At the ωB97X-D3(BJ) level, gaseous Pt(CO)3(CNMe) (name: tricarbonyl(methyl isocyanide)platinum) shows a shortest Pt–C bond length (central atom to ligand) of 1.961 angstrom, a longest centre–ligand distance r_max(Pt–C) of 2.048 angstrom, a smallest carbon–platinum–carbon angle of 108 ° and a maximum C-Pt-C angle of 111 °.